Within DFT-r2SCAN, MgPd4Ga2Al (R-3m) is found to have a formation energy of -0.73 eV/atom.
GaTaO4 (gallium orthotantalate) (C2/m, No. 12) was studied in DFT-r2SCAN, where its formation energy equals -2.68 eV/atom.
La2 Pd3 Si3 (Pmmn, No. 59) was studied in DFT-r2SCAN, where its formation energy equals -0.98 eV/atom.
Within r²SCAN+rVV10, Br5 Ga2 Pu1 (Fmmm, No. 69) is found to have a formation energy of -1.15 eV/atom.
Cu1 In1 Lu1 (P-62m, No. 189) was studied in DFT-r2SCAN, where its formation energy equals -0.46 eV/atom.
Cl4 Cs2 K1 Tl1 (P2/m, No. 10) was studied in r²SCAN+rVV10, where its formation energy equals -2.01 eV/atom.
YMg2Au4Zn (R-3m) was studied in DFT-r2SCAN, where its formation energy equals -0.60 eV/atom.
Br3 Rh1 Te6 (R-3c, No. 167) was studied in r²SCAN+rVV10, where its formation energy equals -0.35 eV/atom.